crystal	space group	theory	result
Ba₃In₄	Immm, orthorhombic	r2SCAN	ρλ product along the least favorable axis 481 ×10⁻¹⁶ Ω m²
Sr3AgGa	Cmcm	r2SCAN+rVV10	ρλ product along the least favorable axis 30.6 ×10⁻¹⁶ Ω m²
Sr2Zn5Ga3	P-4m2	r2SCAN	ρλ product along the least favorable axis 19.5 ×10⁻¹⁶ Ω m²
Sc₄NbCo₅	P4/mmm, tetragonal	r2SCAN	ρλ product along the least favorable axis 86.2 ×10⁻¹⁶ Ω m²
Ba₂CaPd₄Sn₃	P-4m2, tetragonal	r2SCAN	ρλ product along the least favorable axis 39.0 ×10⁻¹⁶ Ω m²
Pd4Zn	Fdd2	r2SCAN	ρλ product along the least favorable axis 15.8 ×10⁻¹⁶ Ω m²
YRh4CuGa2	P4/mmm	r2SCAN	ρλ product along the least favorable axis 20.6 ×10⁻¹⁶ Ω m²
Ba2La2Cu2Fe2O11	P4mm	r2SCAN+U	ρλ product along the least favorable axis 731 ×10⁻¹⁶ Ω m²; current spin polarisation P 100 %